DFT results

Crystal; Symmetry; Theory; Photovoltaic efficiency limit for an absorber thickness of 100 nm [%]; Optical anisotropy Δn (589 nm); Refractive index n (λ = 589 nm); Theoretical optical absorption edge minus bandgap [eV]
NaCdP; P4/nmm; an independent-particle absorption spectrum (r²SCAN+rVV10, shifted to HSE06's gap); 17.8; 0.237; 3.50; 0.06